The reaction N2H4 → NHNH2* + H* (dissociative adsorption) on bare α-quartz SiO2(0001), closed by siloxane bridges (1.44 nm² cell) was studied in HSE06-D3(BJ)//r2SCAN+rVV10 (remark: r2SCAN+rVV10 missed its lab check on barriers; another bond may react more easily; may be largely strain; the saddle covers only part of the step; the saddle may be that of another motion), where its activation energy from the adsorbed state equals 2.56 eV and its energy of the activated complex with the isolated reactants taken as zero equals 2.23 eV.